Crystal, Symmetry, Functional, Energy of mixing from HfZrS4 and HfTiS4 in the P-3m1 structure [meV/atom]
Hf2ZrTiS8, "P2/m, No. 10", r²SCAN+D3(BJ), 2.882